DFT results

Task: estimate the DFT (r2SCAN) result for a regular O atom near the interface of an amorphous Al2O3 film on a bixbyite In2O3(001) surface (5.2 Å into the amorphous Al2O3 from interface 1, total charge +1, reaction: among the atoms of O-H, a step that breaks Al-O, Al-O and O-H and forms In-O, Al-O, Al-O, Al-O and O-H) (remark: one path at one site in one model; a more direct path may be much lower; not checked against measurements).
Answer: forward barrier height 1.23 eV and energy of the transition state relative to the final state 1.73 eV